Computed values

Task: estimate the LAK on r²SCAN geometries result for a metal with a share of the trapped electrons at interstitial H (charge -1; with two electrons trapped on metals) in InGaZnO4 (amorphous, quench rate = 270 K/ps) (remark: such values missed their lab check, which had only other elements; a learned potential made the glass; some sites may ionize in a larger cell; some sites aren't minima in HSE06; some sites include a lasting rearrangement of the glass; most sites are probably less stable than at charge +1).
Answer: size of the quadrupole coupling C_Q of ¹¹⁵In (mean over 38 sites where that is In) 308 MHz, size of the quadrupole coupling C_Q of ¹¹⁵In (lowest of 38 sites where that is In) 105 MHz, size of the quadrupole coupling C_Q of ¹¹⁵In (highest of 38 sites where that is In) 545 MHz, scatter (1σ) of the size of the quadrupole coupling C_Q of ¹¹⁵In (over 38 sites where that is In) 83 MHz and size of the quadrupole coupling C_Q of ¹¹⁵In (mean over the 18 sites where it's bonded to 4 O) 287 MHz

Task: estimate the r2SCAN result for a metal with a share of the trapped electrons at interstitial H (charge -1; with two electrons trapped on metals) in amorphous oxide with a metal composition of In:Ga:Zn = 3:1:1 (remark: such values missed their lab check, which had only other elements; a learned potential made the glass; most sites may ionize in a larger cell; some sites aren't minima in HSE06; most sites include a lasting rearrangement of the glass; most sites are probably less stable than at charge +1).
Answer: size of the quadrupole coupling C_Q of ¹¹⁵In (mean over 38 sites where that is In) 271 MHz, size of the quadrupole coupling C_Q of ¹¹⁵In (lowest of 38 sites where that is In) 108 MHz, size of the quadrupole coupling C_Q of ¹¹⁵In (highest of 38 sites where that is In) 448 MHz, scatter (1σ) of the size of the quadrupole coupling C_Q of ¹¹⁵In (over 38 sites where that is In) 96 MHz, size of the quadrupole coupling C_Q of ¹¹⁵In (mean over the 13 sites where it's bonded to 3 O) 313 MHz and size of the quadrupole coupling C_Q of ¹¹⁵In (mean over the 16 sites where it's bonded to 4 O) 285 MHz